## CrCdF₆ (R3̄), neutral interstitial hydrogen (Hᵢ), 32-atom cell
r²SCANh results
calculated widest gap near the Fermi level: 1.397 eV
calculated gap between filled and empty levels: 0.261 eV
net spin moment of the cell: 9 μB
largest spin moment on one atom: 2.156 μB

## LaGa3 (P63/mmc), neutral La vacancy, 24-atom cell, Ga-rich
PET-MAD-S 1.6 (machine-learned potential) results
formation energy: 1.40 eV

## OsCeSi₃ (100) surface (I4mm), 8.3 Å film
DFT-r2SCAN results
mean distance to the nearest neighbour: 2.488 Å
distance between the film's outermost nuclei: 6.455 Å
shortest distance between two atoms: 2.304 Å

## YbPd2Si2 (I4/mmm), neutral Si vacancy, 25-atom cell
DFT-r2SCAN results
density of states within about 0.4 eV of the Fermi level: 0.478 states/eV per atom

## zinc blende ZnO
mBEEF results
calculated widest gap near the Fermi level: 1.336 eV
calculated gap between filled and empty levels: 1.336 eV
measured: band gap = 3.27 eV (zinc blende)

## Zn₄Ag₄Au₅ (110) surface (I4/m), 7.1 Å film
DFT-HSE06 results
work function: 3.91 eV

## Y₄MgTe₅ (I4/m)
DFT-r2SCAN results
lattice constant a: 9.720 Å
lattice constant c: 6.100 Å
density: 5.866 g/cm³
mean distance to the nearest neighbour: 2.986 Å
shortest distance between two atoms: 2.912 Å

## MgLi₂GeTe₄ (I4̄), iodine atom occupying a tellurium lattice site (I(Te)), 1 in 16
DFT-HSE06 results
lattice constant a: 6.440 Å
lattice constant c: 12.26 Å
mean distance from the doped site to its 4 nearest neighbours: 2.889 Å
change in volume per atom: 1.388 %